orthorhombic Ca₂PtAu intermetallic (Amm2, #38)
functional: MS-PBEl
average DOS within approximately ±0.2 eV of the Fermi level: 0.333 states/eV per atom
average vF: 7.105 10⁵ m/s

tetragonal MoIrCo₃Ni₃ intermetallic (P4̄m2, #115), Al at the Ni position (next to 4 Co, 4 Ir and 4 Ni), 1/12 substitution
functional: PBEsol
length of lattice vector a: 3.573 Å
c: 7.157 Å
avg. dopant–NN distance (12 neighbors): 2.565 Å
volumetric strain based on volume per atom: 0.839 %

Mo3S2Se4 (Cm), sheet, 1 layer
functional: HISS
calculated minimum direct band gap: 2.015 eV
hole conductivity effective mass (directional harmonic mean): 0.485 m_e

MgHf2Ir3 (P4/mmm), (110) surface, 8.9 Å film
functional: r²SCAN
remark: doubtful
average DOS within approximately ±0.2 eV of the Fermi level: 0.468 states/eV per atom